Formula & Space group & System & Method & Remark & Specific surface energy [J/m^2] \\
\hline
VIr16Ca7O48(010) surface & #1 & - & r2SCAN meta-GGA & may be polar & 0.88 \\
In3AsS2(101) surface & #51 & - & r2SCAN meta-GGA & - & 0.57 \\
RhW15B16(331) surface & #5 & - & r2SCAN meta-GGA & - & 2.51 \\
nickel orthogermanate(100) surface & #227 & - & r2SCAN meta-GGA & may be polar & 1.49 \\
HfTeO5(31-1) surface & #9 & - & r²SCAN+rVV10 & may be polar & 1.57 \\
W8ScCu4Bi3O32(-211) surface & #2 & - & r2SCAN meta-GGA & - & 0.47 \\
antiperovskite Sr3PbO & Pm-3m & (110) surface & r²SCAN+rVV10 & - & 0.83 \\
ordered AgCd0.5Zn1.5GaS4(011) surface & #1 & - & r2SCAN meta-GGA & - & 0.37 \\
corundum-type Nb2Mg4O9(10-12) surface & - & - & r2SCAN meta-GGA & - & 1.24 \\
Sc2Au & Pnma & (112) surface & GGA-PBEsol & - & 1.51 \\
BiK3Te3(110) surface & #198 & - & r2SCAN meta-GGA & - & 0.21 \\
YPdCu & Cmcm & (001) surface & r2SCAN meta-GGA & - & 1.27 \\
RbCuTe2 & P21/c & (001) surface & r²SCAN+rVV10 & - & 0.25 \\
SnKAs(10-10) surface & #186 & - & r2SCAN meta-GGA & - & 0.46 \\
AlCuZr4(001) surface & #123 & - & r2SCAN meta-GGA & - & 2.06 \\
Zn3Ni4Mn(0001) surface & #166 & - & r2SCAN meta-GGA & - & 2.04 \\
Sc6Se2S3(10-1) surface & #12 & - & r2SCAN meta-GGA & - & 0.62 \\
LuCaNaF6(2-1-11) surface & #143 & - & r2SCAN meta-GGA & - & 0.81 \\
ordered LaGa0.125Al0.875O3(221) surface & #221 & - & r2SCAN meta-GGA & - & 2.05 \\
CeRhZn2 & Cmcm & (100) surface & r2SCAN meta-GGA & - & 1.24 \\
Ta8Rh7AlSr16O48(100) surface & #87 & - & r2SCAN meta-GGA & - & 1.57 \\
La5B2N6(310) surface & #12 & - & r2SCAN meta-GGA & - & 1.13 \\
Pd15UY4(100) surface & #123 & - & r2SCAN meta-GGA & - & 1.68 \\
RuCaO4(110) surface & #2 & - & r2SCAN meta-GGA & - & 0.56 \\